{"compound": "silver aluminum vanadium oxide AgAl3V2O10", "space_group": "R-3m", "method": "r2SCAN+rVV10", "shear modulus [GPa]": 43, "Young's modulus [GPa]": 112}
{"compound": "iron nickel silicide FeNi2Si3", "space_group": "P-3m1", "method": "r²SCAN", "magnetic moment [μB/atom]": 0.0}
{"compound": "magnesium aluminum sulfide Mg2Al2S5", "space_group": "P-3m1", "method": "r2SCAN+rVV10", "formation energy [eV/atom]": -1.4}
{"compound": "aluminum monophosphide", "space_group": "P6cc", "method": "DD-RSH-CAM", "calculated excess of the least direct gap over the band gap by DD-RSH-CAM [eV]": 0.15}
{"compound": "iron cobalt boride FeCo3B4", "space_group": "Pm", "method": "r²SCAN", "remark": "the magnetic order is undecided", "largest atomic moment [μB]": 1.68, "magnetisation [T]": 0.20, "size of the spin polarisation at Fermi level [%]": 52, "lead of parallel spins over the best other order [meV per magnetic atom]": 0.0}
{"compound": "cobalt gallium antimonide Co9Ga8Sb2", "space_group": "P-1", "system": "(10-1)-oriented surface", "method": "r²SCAN", "surface energy [J/m2]": 1.1}
{"compound": "(100) SrLa3Cr2Ru2O12 surface", "space_group": "Pmc2_1", "method": "r²SCAN", "surface energy [J/m2]": 1.3}
{"compound": "Co-Ni-Pd compound Co3Ni2Pd", "space_group": "C2/m", "system": "(10-1)-oriented surface", "method": "r²SCAN", "work function [eV]": 4.9}
{"compound": "tetragonal sodium tetrathioantimonate", "space_group": "P-42_1c", "method": "r2SCAN+rVV10", "bulk modulus [GPa]": 26}
{"compound": "(001) MgIr2PtGaGe surface", "space_group": "Pnma", "method": "r²SCAN", "work function [eV]": 4.5}
{"compound": "cadmium zinc tin nitride CdZnSn2N4", "space_group": "Pmn2_1", "method": "r²SCAN", "bulk modulus [GPa]": 142}
{"compound": "disodium metasilicate", "space_group": "Pnma", "method": "r²SCAN", "magnetic moment [μB/atom]": 0.0}